gas-phase reaction Ge2H6 → GeH(GeH3) + H2 by transition-state theory on ωB97M-V//PBE0-D3(BJ) (remark: not checked against measurements) → log10 of the high-pressure rate constant in s⁻¹ (200 °C) -6.8, log10 of the high-pressure rate constant in s⁻¹ (300 °C) -3.1, log10 of the high-pressure rate constant in s⁻¹ (400 °C) -0.4
bare Ru(0001) slab, methoxo(methyl)bis(methylcyclopentadienyl)hafnium adsorbed on a full inhibitor layer of butanethiol (bound by BuSH → C4H9S* + ½ H2; 5.7 per nm²), less one molecule per cell,, 1.57 nm² cell by rev-vdW-DF2//r²SCAN+rVV10 (remark: not checked against measurements) → molecular adsorption energy (negative if bound) -0.68 eV
Al2NiY in Cmcm, r2SCAN structure, axes a < c < b by DFT (r2SCAN) → ballistic conductance per area (across the (001) plane) 0.301 ×10¹⁵ S/m², ballistic conductance per area (across the (100) plane) 0.523 ×10¹⁵ S/m², ballistic conductance per area (across the (010) plane) 0.346 ×10¹⁵ S/m², ballistic conductance per area (across the (110) plane) 0.517 ×10¹⁵ S/m², ballistic conductance per area (across the (101) plane) 0.485 ×10¹⁵ S/m², ballistic conductance per area (across the (011) plane) 0.359 ×10¹⁵ S/m²
reaction Rh(C2H4)(Cp)* → Rh(Cp)* + C2H4* on Si-terminated MnP-type RhSi(011) (axes b < a < c) by rev-vdW-DF2 (remark: this method missed its lab check) → activation barrier from the adsorbed reactant 0.54 eV
amorphous oxide with a metal composition of In:Ga:Zn = 1:1:2, O atom (neighbours Ga at 1.83 Å (which has 4 O), Zn at 1.87 Å (4 O), Zn at 1.93 Å (4 O)), defect-free, quenched sample 4, 1 eV broadening, energy scale calibrated to ZnO's measured peak by LAK with a full core hole on r²SCAN geometries (remark: such values missed their lab check; a learned potential made the glass) → onset of the O K-edge absorption (where the cross-section reaches 0.25 Mb) 532.05 eV, centroid of the O K-edge absorption (over 528 to 548 eV) 538.40 eV, peak energy of the O K-edge absorption (1st of 2 peaks) 535.4 eV, peak energy of the O K-edge absorption (2nd of 2 peaks) 539.8 eV
amorphous InZnO_x (In/Zn = 1/3), O atom (bonded to 1 In and 3 Zn at 1.94 to 2.09 Å), defect-free, quenched sample 4 by LAK on r²SCAN geometries (remark: such values missed their lab check; a learned potential made the glass; the sign means little, as η is near 1) → quadrupole coupling C_Q of ¹⁷O -1.66 MHz
MoO2Cl2 on W(110) precovered with 0.5 ML O in threefold hollow sites, (2×1) cell, coverage 0.88 per nm², intact by r²SCAN+rVV10 (remark: partly dissociated, with a bond stretched by over 18%; at best metastable, as a reacted form is lower in r2SCAN+rVV10) → shortest bond from adsorbate Mo to surface W 2.65 Å, shortest bond from adsorbate O to surface W 2.04 Å, shortest bond from adsorbate Mo to surface O 2.14 Å, largest change in Mo-O bond length on adsorption 0.435 Å, largest change in Mo-Cl bond length on adsorption 0.021 Å
benzene adsorbed on amorphous SiO2 with 4.1 Si-CH3 per nm², coverage 0.69 per nm², intact by r²SCAN+rVV10 (remark: one small patch, and a learned potential made the glass) → deformation energy of the surface 0.01 eV, deformation energy of the adsorbate 0.00 eV, interaction energy of the deformed adsorbate and surface -0.60 eV, nonlocal dispersion term of the adsorption energy -0.40 eV
gaseous CHClI2, name: chlorodiiodomethane by PBE0-D3(BJ)//ωB97X-D3(BJ) (remark: not checked against measurements; not a one-electron transition, so may not be a spectrum's first strong band) → anion vertical detachment energy (the anion is in loosely held pieces) 3.32 eV
S substituting for Al at the coincidence interface of Al3Sc(111) with Si-terminated 3C-SiC(111), substituting for Al 3.6 Å from the interface plane, one solute atom per 1.16 nm², matched at 4:13 surface cells, rotated by 13.9°, SiC strained by 4.1% and 4.1% by DFT (r2SCAN) (remark: not checked against measurements; an idealized interface, with no sites tried inside the SiC) → segregation energy from a substitutional site in bulk Al3Sc (negative if bound) -0.40 eV
surface-fluorinated α-Al2O3(0001), 10.2 F nm⁻², reaction Al* + 3 F* + 3 Hhfac(g) → Al vacancy + Al(hfac)3(g) + 3 HF(g) at a top Al atom (originally bonded to 3 F and 3 O), in a rebuilt form of the surface, 1.37 nm² cell by r²SCAN+rVV10 (remark: this method missed its lab check on which materials etch; the starting site has a lower form; the surface has many rebuilt forms, and lower ones may exist) → overall reaction energy per atom removed 3.18 eV
amorphous oxide with a metal composition of In:Ga:Zn = 1:3:2, Ga atom (bonded to 6 O at 1.99 to 2.20 Å), defect-free, quenched sample 5 by r²SCAN with semicore states (remark: such values missed their lab check; a learned potential made the glass) → quadrupole coupling C_Q of ⁷¹Ga 10.7 MHz
polar orthorhombic (Pca21) ZrO2 with Y on 6.25% of the cation sites, Ti on 3.12% of the cation sites and compensating vacancies on 1.56% of the O sites, stress-free, one quasi-random Zr29Y2TiO63 cell, single domain, axis 1 the long one and 3 along the polarization as counted from fluorite by DFT (PBEsol) (remark: not checked against measurements; functionals disagree widely) → piezoelectric constant e33 -1.38 C/m²
amorphous In-Ga-Zn oxide (In:Ga:Zn = 1:1:4), O atom (bonded to 1 In and 3 Zn at 1.96 to 2.24 Å), defect-free, quenched sample 3 by r²SCAN with semicore states (remark: such values missed their lab check; a learned potential made the glass) → quadrupole coupling C_Q of ¹⁷O -2.15 MHz
Ir(100) with one Ir atom 1.8 Å below the surface replaced by Ru by r²SCAN+rVV10 on rescaled rev-vdW-DF2 geometries (remark: the same calculation in rev-vdW-DF2 missed its lab check on pure metals; the real surface reconstructs, unlike this one) → substitution energy (Ru taken from solid Ru, Ir returned to solid Ir) -0.23 eV, segregation energy (from the like site 3.8 Å deep, negative if this site is favored) -0.12 eV
Si(100)-(2×1), with one H on each dimer atom, ordered monolayer of the alkene C4H8 (Si-H* + R-CH=CH2 → Si-CH2CH2R*, R = ethyl), 3.38 molecules per nm², 2 per cell by r²SCAN+rVV10 on rev-vdW-DF2 geometries (remark: this kind of calculation missed its lab check; such changes were mostly too negative) → change in work function on coating (the step in the vacuum level, with no band bending) -0.68 eV